Simulation summary

When the P$_\text{N}$ defect in AlN (aluminum nitride) (net spin 0 μB at charge +2 and 1 μB at charge +1, in a metastable form at charge +2) is calculated with r2SCAN + one-dimensional multiphonon theory with HSE06 coupling (remark: one charge would lose its carrier to a band; one vibration describes it poorly; other routes probably dominate; such values missed their lab check badly, and real capture can be far faster), the direct multiphonon capture cross-section at 300 K (electron capture at charge +2) is 2.9e-22 cm².
We ran r2SCAN on r2SCAN+rVV10 geometries on a Si atom (in SiH3; bonded to 3 H, and to O of the surface) of the adsorbed product of the step O-H* + SiH3(NiPr2) → O-SiH3* + HNiPr2 on hydroxylated α-Al$_{2}$O$_{3}$(0001) surface with 5.1 terminal and 5.1 bridging OH groups per nm² (coverage 0.73 per nm²) (remark: the product may have lower forms) and found that its Bader charge of Si (ground state) is 2.80 e, its Bader charge of Si (with the core hole, counting its charge) is 2.20 e and its adsorbate's gain of Bader electrons with the core hole (which overstates the charge transfer) is 0.25.
We ran DFT-r2SCAN on a Ga atom (bonded to 5 O; 3.71 Å from the defect) at interstitial H (charge -1; as a hydroxyl; nearest metals Ga at 2.3 Å, Ga at 2.8 Å, Ga at 2.8 Å, Ga at 2.8 Å and Ga at 3.2 Å) in amorphous In-Ga oxide (In:Ga = 1:5) (remark: such values missed their lab check; a learned potential made the glass; the structure isn't a minimum in HSE06; metals trap two of the electrons, and in HSE06 such forms are almost never as stable as charge +1; the sign means little, as η is near 1) and found that its quadrupole coupling C_Q of ⁷¹Ga is 10.5 MHz and its field-gradient asymmetry η is 0.90.
We ran DFT-r2SCAN on interstitial F in Mo2C (space group Pbcn) (under 1 bar of F2, if no compound forms) (remark: not checked against measurements) and found that its log10 of the solubility in F atoms per host atom (100 °C) is -8.6, its log10 of the solubility in F atoms per host atom (400 °C) is -6.6 and its log10 of the solubility in F atoms per host atom (800 °C) is -5.6.
We ran optB88-vdW//rev-vdW-DF2 on CH$_{3}$NC(CH$_{2}$)NCH$_{2}$* dissociating to CH$_{3}$NC(CH$_{2}$)N* + CH$_{2}$* on Al/Cu-terminated θ-CuAl$_{2}$ (101) (remark: the same calculation in rev-vdW-DF2 missed its lab check) and found that its activation barrier from the adsorbed reactant is 1.26 eV.
We ran HISS + one-dimensional multiphonon theory with HSE06 coupling on Si on B's site in h-BN (space group P63/mmc) (net spin 0 μB at charge +1 and 1 μB at charge 0) (remark: one vibration describes it poorly; from an extrapolated curve; near or past the s-wave limit, so it only shows fast capture; such values missed their lab check badly, and real capture can be far faster) and found that its direct multiphonon capture cross-section at 300 K (electron capture at charge +1) is 2.3e-13 cm².
When tetragonal (P42/nmc) ZrO2 with Ca on 6.25% of the cation sites and Ta on 12.5% of the cation sites (stress-free, one quasi-random Zr26Ta4Ca2O64 cell) is calculated with DFT-PBEsol (remark: not checked against measurements; the cell is held, and may deform if free), the mean optical permittivity is 5.57.
We ran DD-r2SCAN on the Cr$_\text{Ga}$ defect in CuAu-I ordered As$_{2}$GaIn (net spin 3 μB at charge 0 and 4 μB at charge -1) and found that its mass-weighted displacement ΔQ between the charge states (0/-1) is 2.88 amu^½ Å and its largest displacement of an atom between the charge states (0/-1) is 0.13 Å.
We ran DD-r2SCAN on Ge on C's site next to interstitial C in C (space group Fd-3m) (in its lowest form at each charge) and found that its relaxation volume (charge -1, Fermi level at the valence band top) is 21.2 Å³, its relaxation volume (charge -1, Fermi level at the conduction band bottom) is 20.3 Å³, its slope of the formation energy with tensile biaxial strain in the (001) plane (charge -1, Fermi level at the valence band top, minimum over orientations) is -1328 meV/%, its slope of the formation energy with tensile biaxial strain in the (001) plane (charge -1, Fermi level at the valence band top, maximum over orientations) is -670 meV/%, its slope of the formation energy with tensile strain under uniaxial stress along [110] (charge -1, Fermi level at the valence band top, minimum over orientations) is -720 meV/% and its slope of the formation energy with tensile strain under uniaxial stress along [110] (charge -1, Fermi level at the valence band top, maximum over orientations) is -279 meV/%.
We ran r2SCAN+rVV10 on the reaction N-TiCl3* + NH3 + NH3 → N-TiCl2(NH2)* + NH3·HCl (co-reactant's ligand exchange; following N-H* + TiCl4 → N-TiCl3* + HCl; the grafted Ti is bonded to one N and two NH of the surface) on NH-terminated TiN(111) with NH at every N site of the next layer (0.93 nm² cell) (remark: the saddle covers only a later part of the step; the saddle covers only part of the step; the saddle may be that of another motion) and found that its Bader charge of the reacting Ti atom at the transition state is 2.02 e, its Bader charge of the reacting Cl atom at the transition state is -0.74 e and its Bader charge of the reacting H atom at the transition state is 0.43 e.
When a Ga atom (bonded to 4 O at 1.79 to 1.89 Å) (the lower in coupling of 2 such) in amorphous Ga-Zn oxide (Ga:Zn = 2:1) (defect-free, quenched sample 3) is calculated with HSE06 on r2SCAN geometries (remark: such values missed their lab check; a learned potential made the glass; the sign means little, as η is near 1), the quadrupole coupling C_Q of ⁷¹Ga is -22.2 MHz.
When the reaction SiHCl3* → SiHCl2* + Cl* on Si-terminated C54-TiSi2(111) precovered with 3.7 N(CH3)2 per nm² (1.36 nm² cell) is calculated with RPBE//rev-vdW-DF2 (remark: the barrier may be too high, as the path starts above the reactants' lowest state; the surface itself rearranges; only an estimate, as no saddle converged; the reactant is unbound in this method, so this means little), the activation barrier from the adsorbed reactant is 2.42 eV.
When an ordered monolayer of the sulfonic acid C8H18O3S (R-SO3H → RSO3* + ½ H2, R = octyl) on clean Rh(111) (4.6 molecules per nm², 2 per cell) is calculated with rev-vdW-DF2, the number of gauche bonds in the tails is 0 per cell, the mean number of bonds to the surface is 2.5 per molecule and the mean bond length from the molecule's O to the surface's Rh is 2.18 Å.
When an m-ZrO$_{2}$ (001) slab in vacuum (P21/c, 6 cation layers) (2×1 cell, bare, doped with 2 Sm for Zr and 1 O vacancy per 54 Å² cell, dopants in the middle layers) is calculated with r2SCAN+rVV10 (remark: not checked against measurements; the doped film is only metastable; the k-mesh can miss a band edge; 4f levels left out), the ionisation energy (face with the higher vacuum level) is 8.14 eV, the ionisation energy (face with the lower vacuum level) is 7.55 eV, the electron affinity (face with the higher vacuum level) is 4.51 eV, the electron affinity (face with the lower vacuum level) is 3.93 eV and the calculated band gap (counting any surface states) is 3.62 eV.
When S on Si's site near the interface of SiO2 on Si(001) (model 3) (3.7 Å into the Si from interface 1) is calculated with DFT-HSE06 (remark: one site in one model; this method missed its lab check), the transition level above valence band of Si (+1/0) is 0.70 eV.
We ran PBE0-D3(BJ)/SMD//B3LYP-D4 on water attack on the Si-H bond of the SiH(GeH$_{3}$)$_{2}$-H cluster (model for SiGe), aided by NH$_{3}$, in aqueous solution (3 further explicit waters, etchant at 1 mol/L, associative path) (remark: this method missed its lab check; rough, as its top isn't a saddle) and found that its Gibbs energy barrier at 25 °C (largest rise from the reactants or any minimum reached first) is 97.1 kJ/mol and its log10 of the Eyring rate per bond in s⁻¹ (25 °C, 1 mol/L of etchant) is -4.2.